DFT results

Formula & Space group & Method & Elastic constant C44 [GPa] & Poisson's ratio (Hill average) & Longitudinal speed of sound in a polycrystal [km/s] & Transverse speed of sound in a polycrystal [km/s] & Elastic Debye temperature [K] \\
\hline
tetragonal NbTiSi & I4/mmm & PET-OMat-S (machine-learned potential) & 95.54 & 0.259 & 6.900 & 3.936 & 517.8 \\